isolated system of one neutral germanium atom and one neutral tantalum atom, lowest electronic state found, head-on collision, vs. center-of-mass energy; scalar-relativistic Hartree-Fock (remark: not checked against measurements); distance of closest approach at 300 eV 0.890 Å; distance of closest approach at 1000 eV 0.663 Å; distance of closest approach at 3000 eV 0.4875 Å
gaseous OsBr, name: osmium monobromide; r2SCAN-D4//ωB97X-D3(BJ); sextet energy relative to the quartet (without ZPE) 0.17 eV
C diffusion along the Σ9 (114)[1-10] symmetric tilt grain boundary in bcc W; DFT-PBEsol (remark: the same calculation in r2SCAN missed its lab check); activation energy for diffusion along [1-10] (including any defect formation energy) 1.82 eV; activation energy for diffusion along [22-1] (including any defect formation energy) 3.83 eV; minimum activation energy over directions, referenced to bulk diffusion 0.25 eV; Qgb,min − Q_bulk + E_seg -2.93 eV
an O vacancy in amorphous In-Ga oxide (In:Ga = 1:5), 180-atom sample no. 1; HISS (remark: a learned potential made the glass; not checked against measurements); (+2/0) charge transition level below the conduction band minimum, between the most stable site of each charge state 0.27 eV
otherwise hydrogen-saturated 2×1 silicon (001) surface, band of the Sn-Si stretch of SiH2 bonded to Cl and Sn (one mode per cell) at the reacting site after the step SiH2Cl2(g) → SiH2Cl* + Cl* (at the two atoms of one dimer (bare Si and bare Sn)), simulation cell of 2.4 nm²; r2SCAN+rVV10 (remark: the product may have lower forms); average bond length for the stretching mode 2.569 Å; Cartesian interatomic force constant along the bond 7.4 eV/Å²; proportion of the band due to the named motion 78 %
H_i near the SiO2/Si0.75Ge0.25(001) interface, Si0.75Ge0.25 strained to Si, 1.9 Å into the amorphous SiO2 from interface 2, bonded to 1 O at charge +1, bonded to 1 Si at charge -1, Fermi level at the VBM of Si0.75Ge0.25, against H2 molecules; DFT-HSE06 (remark: one site in one model; not checked against measurements); formation energy for a defect charge of +1 0.76 eV
Ti3AlC(001)/amorphous HfO2/Ti3AlC(001), mean line of the regular Al atoms inside the electrode in a stack; PBEsol ΔSCF on r2SCAN geometries (remark: one small model of the interface); binding energy of the aluminum 2p core level from the Fermi energy, calibrated using one experimental line 72.46 eV
t-HfO2 (001) slab in vacuum (P42/nmc, 6 cation layers), reference cell for hkl: 3.6 × 3.6 × 5.2 Å, adsorbate loading per face: 3 H2O per 25 Å²; one-shot HSE06 on r2SCAN+rVV10 orbitals and geometries (remark: the same calculation in r2SCAN+rVV10 missed its lab check; the film left that phase as it relaxed, and what it became depends on the search); E_ads per H2O on the clean slab (negative if exothermic) -1.056 eV
Ge-Si bond breaking by HF(aq) in SiGe modeled as a GeH(OH)2-SiH3 cluster, plus 3 explicit H2O, etchant conc. 1 M, proceeding associatively on a path other than the lowest found; r2SCAN-D4/SMD//B3LYP-D4 (remark: this method missed its lab check; ωB97M-V's barriers for Ge and SiGe are far above those from measured etch rates); activation free energy at 25 °C (largest rise from the reactants or any earlier minimum) 151.5 kJ mol⁻¹
polar Pca2₁ HfO2 containing Ba on 3.12% of cation sites together with compensating O-site vacancies on 1.56% of O sites, biaxially strained (+3%) (111) film, one Hf31BaO63 special quasi-random supercell, monodomain state, direction 1 the long axis and direction 3 the polar axis, with P measured from fluorite; DFT-PBEsol (remark: not checked against measurements); e31 -4.46 C m⁻²; e32 -2.56 C m⁻²; e15 -0.77 C m⁻²; e24 0.36 C m⁻²
bare Rh(111) surface, surface Rh atom (bonded to 9 Rh, and to Cl of the adsorbate; level with the adsorbate-free surface's top heavy atom; one of 3 alike) beside the adsorbed product of the step AlCl3 → AlCl2* + Cl*, adsorbed at an areal density of 1.01/nm²; PBEsol ΔSCF on r2SCAN+rVV10 geometries (remark: its lab check passed, but had no case like this; the product may have lower forms); binding energy Eb of the rhodium 3d5/2 level with respect to the Fermi energy after calibration to one experimental line 306.90 eV; binding energy offset of the rhodium 3d5/2 photoemission peak from the substrate's own peak -0.32 eV
wet-etch step in which aqueous OH⁻ cleaves SiH3-Cl at the Si-Cl bond, extra explicit H2O: 3, etchant: 1 mol/L, pathway: direct, no adduct; ωB97M-V/SMD//B3LYP-D4 (remark: this method missed its lab check); electronic energy of the reactant complex relative to the isolated reactants -14.1 kJ mol⁻¹; electronic energy of the product complex relative to the isolated reactants -155.0 kJ mol⁻¹